DFT results

SrTiP2O8 (space group C2/m), on the lattice of SrHfP2O8 | DFT-PBEsol | average electronic part of the relative permittivity 3.564 | mean long-wavelength refractive index 1.888